DFT results

- AgAuS4 (space group P2/c): PET-OMat-S (machine-learned potential) (remark: without LO-TO splitting) highest zone-center phonon frequency 463 cm⁻¹